Within DFT-r2SCAN, monoclinic AlB₁₂C₂ (Cm, #8) is found to have a rms displacement along one axis at 0 K (Al) of 0.048 Å, a rms displacement along one axis at 0 K (B) of 0.050 Å and a rms displacement along one axis at 0 K (C) of 0.048 Å. orthorhombic CaMg₂Se₃ (calcium magnesium selenide) (Immm, #71) was studied in DFT-r2SCAN, where its rms displacement along one axis at 0 K (Ca) equals 0.051 Å, its rms displacement along one axis at 0 K (Mg) equals 0.065 Å and its rms displacement along one axis at 0 K (Se) equals 0.043 Å.